Simulation summary

α-Al₂O₃(0001) (initially bare) at a coverage of 7.3 HF/nm², removal of one surface atom as H2O(g), surface area of 1.37 nm² per cell by HSE06//r2SCAN+rVV10 (remark: not checked against measurements; a rebuilt layer, which a real surface needn't reach; an upper bound) -> energy cost of removal at the easiest site found, with any ligands abstracted from the surface 1.77 eV
H-terminated 4H-SiC(000-1) (one H per top C atom) after adsorption of 6.1 HCl per nm², removal of one surface atom as SiCl4(g), surface area of 0.98 nm² per cell by HSE06//r2SCAN+rVV10 (remark: not checked against measurements; a rebuilt layer, which a real surface needn't reach; an upper bound; on the hexagonally stacked one of this polytype's two terraces) -> energy cost of removal at the easiest site found, with any ligands abstracted from the surface 2.19 eV